Calculated properties

rev-vdW-DF2 predicts that SiIOCH3* → CH3O* + SiI* on Si-terminated NbSi2(10-12) (remark: this method missed its lab check; the surface itself rearranges; the barrier may be too low, as DFT didn't follow the whole path) has an activation barrier from the adsorbed reactant of 0.04 eV. r²SCAN gives tetragonal ZrO2 in P42/nmc with Sc at 6.25% of the cation sites, compensating O vacancies at 1.56% and non-compensating O vacancies at 1.56% of the O sites (stress-free, Zr30Sc2O62 SQS supercell, one configuration) (remark: not checked against measurements) a calculated band gap (counting any defect levels) of 1.48 eV. RPBE//rev-vdW-DF2 predicts that the reaction AlH(CH3)Br* → Al(CH3)Br* + H* on Al/Sc-terminated Al3Sc(111) (remark: this method puts whole depositions too far uphill) has a reaction energy (each species adsorbed separately) of -0.41 eV. HSE06 on r2SCAN geometries gives an O atom (bonded to 2 In and 2 Zn; 2.83 Å from the defect) at an O vacancy (charge 0; the missing O was bonded to 1 In, 1 Ga and 2 Zn; nearest metals Ga at 1.8 Å, In at 2.3 Å, Zn at 2.5 Å, Zn at 2.5 Å and Zn at 3.2 Å) in InGaZnO4 (amorphous) (remark: such values missed their lab check; a learned potential made the glass) a quadrupole coupling C_Q of ¹⁷O of -1.20 MHz. HSE predicts that a Hf atom (bonded to 7 O at 2.02 to 2.28 Å; 6.4 Å into the orthorhombic Hf0.5Zr0.5O2 from the interface) in a stack of orthorhombic Hf0.5Zr0.5O2(100) on amorphous Al2O3 (remark: one small model of the interface; the alloy is an ordered stand-in) has an intrinsic-atomic-orbital (IAO) charge of Hf (ground state) of 1.55 e. rev-vdW-DF2 on r2SCAN+rVV10 geometries gives one Al atom on a free-standing pristine MoTe2 monolayer with the trigonal prismatic 1H structure (remark: not checked against measurements; a trap on the path costs more to leave) a barrier to pass through the sheet from where it lands of 1.60 eV. transition-state theory on r2SCAN+rVV10 predicts that bis(ethylcyclopentadienyl)ruthenium adsorbed on a full inhibitor layer of butylphosphonic acid (bound by BuPO3H2 + OH* → PC4H10O3* + H2O; 3.3 per nm²), less one molecule per cell, on amorphous HfO2 with 6.7 OH per nm² (1.19 nm² cell, gas at 10 Pa) (remark: not checked against measurements; one patch of a glass that a learned potential made; with estimated vibrations) has a log10 of the equilibrium fractional coverage by the intact molecule, ignoring reactions (250 °C) of -1.7. optB88-vdW//rev-vdW-DF2 gives Al(CH3CH(CH2)CH3)2(acac)(ads) on CoAl(110) (Al/Co termination) (acac: acetylacetonate) (remark: the same calculation in rev-vdW-DF2 missed its lab check on binding energies) a harmonic free energy of adsorption at 10 Pa (200 °C) of -0.40 eV, a harmonic free energy of adsorption at 10 Pa (300 °C) of -0.04 eV and a harmonic free energy of adsorption at 10 Pa (400 °C) of 0.33 eV. DD-PBE0 gives H_i in a-In-Ga-Zn-O (In:Ga:Zn = 4:2:3) (sample #6 (168 atoms), Fermi level at the CBM, relative to ½H2) (remark: a learned potential made the glass; the activation energy is too high, to judge by measurements) a lowest formation energy plus long-range migration barrier (charge +1) of 0.42 eV. r²SCAN predicts that an O atom (bonded to 2 In and 2 Zn at 1.96 to 2.20 Å) in amorphous In-Ga-Zn oxide (In:Ga:Zn = 2:3:1) (defect-free, quenched sample 1) (remark: such values missed their lab check; a learned potential made the glass) has a quadrupole coupling C_Q of ¹⁷O of -1.96 MHz and a field-gradient asymmetry η of 0.46. rev-vdW-DF2 gives a substitutional As impurity at a lattice site 3.0 Å beneath the (10-10) surface of Ru (remark: this method missed its lab check on pure metals) a substitution energy (As taken from gaseous AsH3 minus 3/2 H2, Ru returned to solid Ru) of 0.31 eV and a segregation energy (from the like site 4.6 Å deep, negative if this site is favored) of 0.22 eV. r²SCAN gives a Ga atom (bonded to 4 O; 1.90 Å from the defect) at an O vacancy (charge +2; the missing O was bonded to 3 Ga; nearest metals Ga at 1.7 Å, Ga at 1.9 Å, Zn at 3.1 Å, Zn at 3.3 Å and Ga at 3.4 Å) in a-InGaZnO (In:Ga:Zn = 1:3:2) (remark: not checked against measurements; a learned potential made the glass; includes a lasting rearrangement of the glass; without the cell's charged background, about 0.2 eV higher per unit of positive charge; with the core hole its sign may differ) an initial-state Ga 1s binding-energy shift (relative to its element's mean in the defect-free film) of -0.17 eV and an initial-state Ga 1s binding-energy shift (relative to the same atom without the defect) of -0.51 eV. RPBE//PBE0-D3(BJ) predicts that the gas-phase reaction Al(CH2CHCH2)(CH3)2 → Al(CH2CHCH)(CH3) + CH4 (remark: the same calculation in ωB97M-V missed its lab check on main-group barriers) has an activation enthalpy at 298 K (one step) of 186.9 kJ/mol. transition-state theory on ωB97M-V//r2SCAN+rVV10 predicts that the reaction O-H* + Mo(cht)(CO)3 → O-Mo(CO)3(cht·H)* (Mo(cht)(CO)3 = tricarbonyl(cycloheptatriene)molybdenum) on methylated a-SiO2 slab modeling SiOCH, bearing 2.8 Si-CH3 groups and 1.4 OH groups per nm² (in-plane cell area 1.45 nm², pressure of the gas 10 Pa) (remark: r2SCAN+rVV10 missed its lab check on sticking probabilities; a lower path may exist; a structure isn't fully relaxed; one patch of a glass that a learned potential made; the slab may have a lower form) has a Arrhenius activation energy of the reaction from the adsorbed state (250 °C) of 1.01 eV, a log10 of the rate constant of the reaction from the adsorbed state in s⁻¹ (250 °C) of 2.2, a log10 of the reverse rate constant in s⁻¹ (250 °C) of 3.3 and a log10 of the forward rate per site in s⁻¹, ignoring the reverse reaction (250 °C) of -5.1. RPBE//rev-vdW-DF2 gives the elementary step HCHO* + * → HCO* + H* on Mo(111) an activation barrier from the adsorbed reactant of 0.57 eV and an energy of the transition state relative to the gas-phase reactant of -0.92 eV. ωB97M-V without VV10//ωB97X-D3(BJ) gives gaseous SiMe3Br (name: bromotrimethylsilane) (remark: not checked against measurements) a mean static electronic polarizability of 12.8 Å³. transition-state theory on ωB97M-V//r2SCAN+rVV10 gives the reaction N-H* + Hf(NMe2)4 → N-Hf(NMe2)3* + HNMe2 (Hf(NMe2)4 = tetrakis(dimethylamido)hafnium) on AlN(0001) with 3/4 ML NH2 and 1/4 ML NH3 on the top-layer Al atoms (in-plane cell area 1.00 nm², pressure of the gas 10 Pa) (remark: r2SCAN+rVV10 missed its lab check on sticking probabilities; crowded by its periodic images; the polar slab has an unscreened field) a Arrhenius activation energy of the reaction from the adsorbed state (250 °C) of 0.63 eV, a log10 of the rate constant of the reaction from the adsorbed state in s⁻¹ (250 °C) of 5.0 and a log10 of the reaction probability per collision (250 °C) of -7.3. r²SCAN gives fluorine substituting for oxygen in amorphous indium gallium zinc oxide (In:Ga:Zn = 4:1:1) (O site originally coordinated by two Ga at 1.85 and 1.87 Å and one In at 2.13 Å) (remark: a learned potential made the glass; not checked against measurements; one site in one model) a reaction energy of filling the O vacancy (negative if favourable) (from ½F2, charge 0 when empty and +1 when filled, Fermi level at the conduction band minimum) of -4.92 eV and a reaction energy of filling the O vacancy (negative if favourable) (from ½F2, charge +2 when empty and +1 when filled, Fermi level at the conduction band minimum) of -3.83 eV. HISS predicts that hydrogen interstitial (H_i) in amorphous In-Ga oxide with In:Ga = 1:2 (independent structural model 5 with 180 atoms) (remark: a learned potential made the glass; not checked against measurements) has a transition level below conduction band (+1/-1, between each charge's most stable site, counting only the hydride at -1) of -0.31 eV and a transition level below conduction band (+1/-1, between each charge's most stable site) of -0.15 eV. rev-vdW-DF2//r2SCAN+rVV10 predicts that the reaction P(SiH3)3(g) + Cl* → P(SiH3)2* + SiH3Cl(g) (exchange with a surface group; the two bonds swap partners) at a surface Ge atom on Cl/Ge(110) (1.36 nm² slab cell) (remark: not checked against measurements; includes the strain of a crowded layer) has an adsorption energy before reaction (negative if bound) of -0.47 eV, a reaction energy (from the separated reactants to the separated products) of -0.28 eV and a reaction energy (from the separated reactants to the adsorbed products, before desorption) of 1.48 eV. LDA predicts that Al0.67Sc0.33N (wurtzite), B content 8.33% of cation sites (stress-free, Al28Sc16B4N48 SQS supercell, one configuration) has a static permittivity perpendicular to c (at fixed strain) of 10.55 and a static permittivity along c (at fixed strain) of 18.36. r2SCAN+rVV10 predicts that a single Rh adatom on Rh(111) at −3% biaxial strain (remark: this method missed its lab check on metal adatoms; the program warned about an electronic state; the slab's magnetism may be an artefact) has an adsorption energy from the free atom (negative if bound) of -4.167 eV. rev-vdW-DF2//r2SCAN+rVV10 gives the ligand transfer F* + SiCl2(CH3)2 → Cl* + SiFCl(CH3)2, which hands Cl to a top Hf atom (originally bonded to 6 F) on HfF4(100) slab (lateral cell area of 1.52 nm²) (remark: not checked against measurements) an adsorption energy before reaction (negative if bound) of -0.73 eV, a reaction energy (from the separated reactants to the separated products) of -0.17 eV, a reaction energy (from the separated reactants to the adsorbed products, before desorption) of -0.66 eV and a desorption energy of the gaseous product of 0.49 eV. HSE06 + Boltzmann transport with a constant relaxation time gives Zr2Si in I4/mcm (r²SCAN geometry) (remark: the same calculation in r2SCAN missed its lab check on Hall coefficients for a constant mean free path; a component's sign depends on the scattering that is assumed; so anisotropic that a polycrystal's value can lie far from the mean) an ordinary weak-field Hall coefficient at 295 K (negative if electron-like) (field along a) of 1.24 ×10⁻¹⁰ m³/C, an ordinary weak-field Hall coefficient at 295 K (negative if electron-like) (field along c) of 21.4 ×10⁻¹⁰ m³/C and an ordinary weak-field Hall coefficient at 295 K (negative if electron-like) (averaged over directions) of 7.94 ×10⁻¹⁰ m³/C.